First-principles data

r2SCAN+rVV10 run on UCe3Tl3S8 (R-3m, rhombohedral) finished: volume = 30 Å³/atom